Calculated properties

HSE06 on r2SCAN geometries gives an O atom (bonded to 2 In and 2 Zn; 3.31 Å from the defect) at an O vacancy holding two H (charge +2; as one H on metal and a hydroxyl; the missing O was bonded to 1 In, 1 Ga and 1 Zn; nearest metals Ga at 1.8 Å, In at 2.4 Å, Zn at 2.5 Å, Zn at 3.0 Å and Ga at 3.6 Å) in amorphous InGaZnO4 (remark: such values missed their lab check; a learned potential made the glass) a quadrupole coupling C_Q of ¹⁷O of 2.34 MHz.